o-hafnium dioxide (Pca21, #29) | GGA-PBE (remark: doubtful: it includes the strain energy of another functional's geometry) | formation energy per atom: -3.6 eV per atom; vs experimental value: HfO2 (phase not stated): formation enthalpy -1113.7 kJ/mol
ZrTiS2Se2 (P3m1) | PBE+D3(BJ) | V/N: 21 A^3/atom
ordered Si0.5Ge0.5 (Cm, #8) | r²SCAN | transverse wave speed cT in a polycrystalline solid: 4.021 km s⁻¹ | Debye temperature (elastic): 476.3 K
CrHI (P63/mmc, #194), cell parameters taken from VHI | BLYP | theoretical band gap: 0.0 eV
σ-AlTa2, pressure: 5 GPa | GGA-PBEsol | V/N: 16 A^3/atom
VInBa2O6 (P4/mmm, #123), cell parameters taken from Ba2InNbO6 | GGA-PBE | density of electronic states g(E) within roughly 0.2 eV on either side of the Fermi level: 0.117 states/eV per atom
ordered Pb4CdS2.5Te2.5 (Cm, #8), ε_[100] = +2%, uniaxial | GGA-PBE | V/N: 32 A^3/atom
B2NP (R3m, #160), under biaxial strain of +1% in the (0001) plane | GFN1-xTB (tight binding) | strain energy: 2.528 meV atom⁻¹ | average in-plane normal stress (+ tensile, − compressive): 4.466 GPa
Bi2AsPO8 (C2) | PBE0@PBE | theoretical minimum direct energy gap: 5.560 eV
Hf3ZrC3N (Pmmm) | r²SCAN | V/N: 12 A^3/atom
ordered Hf0.25Ti0.75Si (Pmmn, #59) | GGA-PBEsol | V/N: 15 A^3/atom
thallous iodide, isolated sheet, under an in-plane biaxial strain of +4.5% | GGA-PBE | ionization energy: 5.6 eV
VFeS2F2 (Pmm2), at 8 GPa | rev-vdW-DF2 | theoretical band gap: 0.0 eV
ordered Zr0.25Ti0.75O2 (C222, #21) | r²SCAN (remark: doubtful) | harmonic average of the effective mass of holes over crystal directions: 2.433 m₀
Co9NbTaTi (Amm2, #38) | TPSS | density of electronic states g(E) within roughly 0.4 eV on either side of the Fermi level: 0.964 states/eV per atom | spin polarization near EF: -50.05 % | maximum site-projected spin moment: 0.867 Bohr magnetons
CdHgBr4, sheet, +1.6% uniaxial strain in its plane, at right angles to a shortest lattice vector | HSE06@PBE | theoretical band gap: 3.2 eV